First-principles data

crystal & symmetry & case & method & remark & result & measured \\
\hline
Ti3Nb & I4/mmm & - & PBEsol & - & near-Fermi-level density of states (DOS, window half-width ≈ 0.2 eV) 1.607 states/eV per atom & - \\
(0 0 1)-oriented Ni₃Pd₂ surface & Immm, #71 & film 20.3 angstroms in thickness & PBEsol & - & electron work function 4.58 eV & - \\
hieratite (F₆K₂Si) & - & (1 1 0) face, film 11.5 angstroms in thickness & PBE+D3(BJ) & - & EA 1.41 eV & - \\
HfO₈SiTiZr & I4̄m2, #119 & - & HSE06 & - & calculated Eg 5.35 eV & - \\
AlGa₂In₃N₆ & Cm, #8 & - & PET-OMAD-S (machine-learned potential) & - & shear modulus (VRH average) 75.57 GPa; aggregate Young's modulus Y (VRH) 195.2 GPa; highest zone-center phonon frequency of the computed cell 687.6 cm-1; ΔE_mix vs. P31m Ga₅AlN₆ and P31m In₅AlN₆ 5.485 meV/atom; polycrystalline Poisson's ratio ν (Hill average) 0.292; calculated Vickers hardness (empirical relation) 11.41 GPa & - \\
ordered In₀.₅Ga₀.₅S & - & Cd atom occupying a Ga lattice site in a sheet, 1-in-9 replacement & r2SCAN & doubtful & ionization potential 6.46 eV & - \\
(1 1 0)-oriented Ge₄NbTi surface & F222, #22 & film 4.3 angstroms in thickness & PBEsol & - & electron work function 4.42 eV & - \\
O₄Pb₃Sn & I4mm, #107 & - & rVV10 & - & length of lattice vector a 5.693 Å; c 9.994 Å; mass density 8.247 g/cm3; average nearest-neighbor distance 2.288 Å; avg. interlayer spacing 4.997 Å & - \\
ordered Zn₀.₅Cd₀.₅Mn₂S₄ & F4̄3m, #216 & - & PBE & - & near-Fermi-level density of states (DOS, window half-width ≈ 0.4 eV) 0.619 states/eV per atom; DOS spin polarization near EF -70.35 %; largest on-site spin moment 2.050 μ_B & - \\
W2GeSi3 & P4mm & (110) surface, 6.9 Å film & MACE-MPA-0 (machine-learned potential) & - & surface energy γ 1.75 J/m^2 & - \\
AgI & I4̄m2, #119 & S atom occupying an I lattice site, +3% biaxial strain in the (001) plane, 1/16 doping & HSE06 & - & calculated width of the largest electronic gap close to EF 1.858 eV; calculated HOMO-LUMO gap 0.265 eV; largest on-site spin moment 0.238 μ_B & undoped AgI (cubic): band gap 2.8 eV \\
I₂Pb & P6₃mc, #186 & nanosheet, 2-layer slab & RPBE+D3 & - & ionization potential 5.94 eV & - \\
(112̄0)-oriented AlN₂Y surface & R3m, #160 & film 5.1 angstroms in thickness & PBEsol & - & EA 2.66 eV & - \\
(101̄0)-oriented 2H-Si₀.₅Ge₀.₅ surface & - & 13.6 Å layer with hydrogen surface passivation & PBE & - & EA 3.63 eV & - \\
GeO₆Si₂ & C222, #21 & - & HSEsol & - & calculated Eg 6.50 eV & - \\
(1 0 0)-oriented As₄LaSr₂Ta surface & C2/m, #12 & film 14.3 angstroms in thickness & vdW-DF2 & - & electron work function 1.18 eV & - \\
Mg5ZnO6 & C2/m & (100) surface, 12.7 Å film & PBEsol & - & surface energy γ 1.00 J/m^2 & - \\
Cs2O & R-3m & (11-20) surface, 8.5 Å film & PBE & - & surface energy γ 0.12 J/m^2 & - \\
Hf2RuNi & P4/mmm & (110) surface, 9.1 Å film & PBE & - & surface energy γ 1.79 J/m^2 & - \\
A15 AlNb₃ & - & - & PW91 & - & near-Fermi-level density of states (DOS, window half-width ≈ 0.4 eV) 1.330 states/eV per atom & - \\
(101̄0)-oriented CHf₂O surface & R3̄m, #166 & film 3.7 angstroms in thickness & PBEsol & - & average nearest-neighbor distance 2.091 Å; slab thickness between the outermost nuclei 3.827 Å; minimum distance between any two atoms 1.988 Å & - \\
(0 0 1)-oriented Ni₃Sn₄ surface & C2/m, #12 & film 5.1 angstroms in thickness & PBE & - & surface energy γ 0.80 J/m^2 & - \\
(0001)-oriented alpha-Co surface & - & film 14.1 angstroms in thickness & MEAM (force field) & - & surface energy γ 2.10 J/m^2 & Co (β (HCP), P63/mmc): mean surface energy 2.1 J/m² \\
(0 0 1)-oriented O₆Si₂SnZn surface & C2/c, #15 & film 5.1 angstroms in thickness & PET-OMAD-S (machine-learned potential) & - & surface energy γ 0.62 J/m^2 & - \\
(1 1 0)-oriented BN₂Sc surface & C2/m, #12 & film 7.8 angstroms in thickness & PBE & - & EA 2.45 eV & - \\
InN & F-43m & (110) surface, 3.6 Å film & PBE & - & average nearest-neighbor distance 2.071 Å; slab thickness between the outermost nuclei 1.823 Å; minimum distance between any two atoms 2.071 Å & - \\
(1 1 0)-oriented BeO₂Zn surface & I4̄2d, #122 & film 4.5 angstroms in thickness & LDA & - & ionization potential 6.63 eV & - \\
TiSn2S6 & C2/m & sheet, 2 layers & r2SCAN+rVV10 & - & EA 5.92 eV & - \\
(1 0 0)-oriented NiPdSi₂ surface & Pmn2₁, #31 & film 5.1 angstroms in thickness & r2SCAN & - & surface energy γ 1.55 J/m^2 & - \\
Se & Pbam, #55 & - & PBEsol & - & near-Fermi-level density of states (DOS, window half-width ≈ 0.2 eV) 0.497 states/eV per atom & - \\
AgCl₆Cs₂Y & Fm3̄m, #225 & Cu atom occupying an Ag lattice site, 1-in-4 replacement & PBEsol & - & length of lattice vector a 10.56 Å; ⟨dNN⟩ (dopant site, 6-fold coordination) 2.902 Å; volume change per atom -0.109 % & - \\
MoN & P6₃/mmc, #194 & W atom occupying a Mo lattice site (site 1 of 2), 1-in-16 replacement & r2SCAN+SOC & doubtful: it includes the strain energy of another functional's geometry & ΔE_sub 0.23 eV & - \\